Calculated properties

Compound & Symmetry & Theory & Cell volume per atom [Å^3/atom] \\
\hline
Ti$_{2}$VSi$_{3}$C$_{6}$ & #156 & MACE-MPA-0 (machine-learned potential) & 11.6 \\